LAK on r²SCAN geometries predicts that an O vacancy (charge +1; the missing O was bonded to 1 In and 3 Zn; nearest metals Zn at 1.9 Å, Zn at 2.1 Å, In at 2.1 Å, Zn at 2.5 Å and Ga at 3.3 Å) in amorphous InGaZnO4 (remark: not checked against measurements; a learned potential made the glass; it may ionize in a larger cell; this form is never the stable one in HSE06) has an rms EPR linewidth ΔB$_{rms}$ (whole pattern, In, Ga and H hyperfine structure) of 222.9 mT, an overall ESR hyperfine broadening from In, Ga and H nuclei (standard deviation σ, single dominant nucleus excluded) of 21.8 mT and an unpaired-spin participation ratio relative to the cell size (about 170 atoms) of 0.071.